Simulation summary

PtSiSb (space group Pbca) by r²SCAN → theoretical smallest direct gap 0.39 eV, theoretical band gap with SOC 0.23 eV
TiP4O12 (space group C2/c) by HSE06 → theoretical smallest direct gap 4.18 eV, theoretical band gap with SOC 4.18 eV
Pu2RbSbS8 (space group Cm) by HSE06 → theoretical smallest direct gap 1.42 eV
CrCaF6 (space group R-3) by GW (G0W0 from r2SCAN) → theoretical smallest direct gap 3.82 eV, theoretical band gap with SOC 3.70 eV, VBM splitting between the two spin channels 2.44 eV, magnitude of the conduction-band-edge exchange splitting 1.38 eV, quasiparticle renormalization factor Z at the VBM 0.71, Z(CBM) 0.71
ZrAgCsSe2S (space group P21/m) by HSE06 → theoretical smallest direct gap 1.74 eV, theoretical band gap with SOC 1.60 eV
C14H12ClNO3S (space group P-1) by HSE06 → theoretical smallest direct gap 4.51 eV, theoretical band gap with SOC 4.51 eV
Sn3CaTe4 (space group I4/mmm) by HSE06 → theoretical smallest direct gap 0.40 eV, theoretical band gap with SOC 0.13 eV, theoretical SOC-corrected minimum direct gap 0.13 eV
SrBa2SbO6 (space group R-3) by HSE06 → theoretical smallest direct gap 0.55 eV